Simulation summary

Calculations on the etch step (*Si)SiF3 + F(g) → *Si• + SiF4(g) (F• breaking the last Si-Si back bond) on Si(111) terminated with one H per outermost Si atom (cell area 1.15 nm²) with rev-vdW-DF2//r²SCAN+rVV10 (remark: r2SCAN+rVV10 missed its lab check on barriers; its electronic state is in doubt; no saddle was found; semilocal DFT tends to lower or remove radicals' barriers) yield a largest cumulative energy rise from any state to a later one on the reaction and desorption pathway of 0.20 eV.
With rev-vdW-DF2//r²SCAN+rVV10, we obtain for the etch step *Al + *OH + HCl(g) + H2O(g) → *Al-Cl + H2O(g) + H2O(g) (HCl turning OH into H2O, with H2O as the proton's relay) on AlN(0001) (top-layer Al sites: 75% Al-OH, 25% Al-H2O) (in-plane cell area of 1.00 nm²) (remark: not checked against measurements; a better way to the gas may need less; a higher saddle may lie on the way; a lower path may exist; other bonds change too; the polar slab has an unscreened field; the saddle covers only a later part of the step; the surface is metastable, as it has a lower form) a max(E_later − E_earlier) over all pairs of states on the reaction pathway, desorption included of 3.22 eV.
With ωB97M-V//r²SCAN+rVV10, we obtain for the ligand transfer F* + Al(CH3)3 → CH3* + AlF(CH3)2, which hands CH3 to a top Y atom (originally bonded to 3 O and 3 F) on fluorinated bixbyite Y2O3(111), with 3.1 F per nm² (1.94 nm² cell) (remark: r2SCAN+rVV10 missed its lab check on barriers; a higher saddle may lie on the way; a lower path may exist; the barrier may be largely the molecule's release from another site; the reagent may bind far more strongly at the surface's O; the saddle may be that of another motion) a largest cumulative energy rise from any state to a later one on the reaction and desorption pathway of 2.92 eV.
Calculations on inward diffusion of H at the Si-terminated Mo3Si(110) surface (the most weakly bound atom of an adsorbed layer of 10.3 H atoms/nm² (7 per cell), with the others left on the surface, from its most stable site up to 2.15 Å deep to that 2.15 to 4.3 Å deep) with rev-vdW-DF2 (remark: not checked against measurements) yield a zero-point-exclusive overall barrier height of 0.79 eV, a zero-point vibrational energy (ZPVE) correction to the barrier height of -0.02 eV and an attempt frequency at 300 °C of 1.1e+13 s⁻¹.
Calculations on the ligand transfer F* + BBr3 → Br* + BFBr2, which hands Br to a top Al atom (originally bonded to 6 F) on sixfold-coordinated site on the α-AlF3 (01-12) surface (cell area 1.92 nm²) with RPBE//r²SCAN+rVV10 (remark: r2SCAN+rVV10 missed its lab check on barriers; a more strongly bound state lies off this path) yield a largest cumulative energy rise from any state to a later one on the reaction and desorption pathway of 0.63 eV.
With HSE06-D3(BJ)//r²SCAN+rVV10, we obtain for the ligand transfer F* + Hacac → acac* + HF, which hands acac to a top Sc atom (originally bonded to 5 F) on ScF3(100), fivefold site (cell area 1.62 nm²) (remark: r2SCAN+rVV10 missed its lab check on barriers; a higher saddle may lie on the way; a lower path may exist; a more strongly bound state lies off this path) a largest cumulative energy rise from any state to a later one on the reaction and desorption pathway of 1.06 eV.
With r²SCAN+rVV10, we obtain for the ligand transfer F* + In(CH3)3 → CH3* + InF(CH3)2, which hands CH3 to a top Li atom (originally bonded to 5 F) on (100) LiF (cell area 1.18 nm²) (remark: this method missed its lab check on barriers; a higher saddle may lie on the way; no saddle was found; the ligand ends on another atom) a largest cumulative energy rise from any state to a later one on the reaction and desorption pathway of 3.06 eV.
With BEEF-vdW on rescaled rev-vdW-DF2 geometries, we obtain for diffusion of subsurface F toward the Si/Ti-terminated TiSi(210) surface (axes b < c < a, 1.0 F atoms/nm², from its most stable site up to 2.15 Å deep to that on the surface) (remark: not checked against measurements; a host atom moved far off its site) a zero-point-exclusive overall barrier height of 0.38 eV.
With RPBE//r²SCAN+rVV10, we obtain for the ligand transfer F* + TiCl4 → Cl* + TiFCl3, which hands Cl to a top Sn atom (originally bonded to 5 O and 1 F) on fluorinated rutile SnO2 (110) facet with 9.3 × 10¹⁴ F atoms/cm² (cell area 1.29 nm²) (remark: r2SCAN+rVV10 missed its lab check on barriers; a higher saddle may lie on the way; a more strongly bound state lies off this path; sensitive to the slab's thickness) a largest cumulative energy rise from any state to a later one on the reaction and desorption pathway of 1.19 eV.
With rev-vdW-DF2//r²SCAN+rVV10, we obtain for the etch step *CoF + *F → CoF2(g) (the Co is an adatom, and takes F from the terrace) on Co(0001) bearing 1.2 terrace F per nm² (cell area 0.84 nm²) (remark: not checked against measurements; the open-shell product is less sure) a largest cumulative energy rise from any state to a later one on the reaction and desorption pathway of 2.64 eV.
Calculations on the etch step *RuO2 + *F → RuO2F(g) (the Ru is an adatom, and takes F from the terrace) on Ru(10-10) bearing 1.1 terrace F per nm² (cell area 0.92 nm²) with rev-vdW-DF2//r²SCAN+rVV10 (remark: not checked against measurements; its electronic state is in doubt; r2SCAN+rVV10's magnetism here may be an artefact; the open-shell product is less sure) yield a largest cumulative energy rise from any state to a later one on the reaction and desorption pathway of 6.33 eV.
With r²SCAN+rVV10, we obtain for the etch step *RuCl3 + *Cl → RuCl4(g) (the Ru is an adatom, and takes Cl from the terrace) on RuAl(110) with 4.0 Cl per nm² on its terrace (1.00 nm² cell) (remark: not checked against measurements; a structure isn't fully relaxed; r2SCAN+rVV10's magnetism here may be an artefact; the open-shell product is less sure) a largest cumulative energy rise from any state to a later one on the reaction and desorption pathway of 6.13 eV.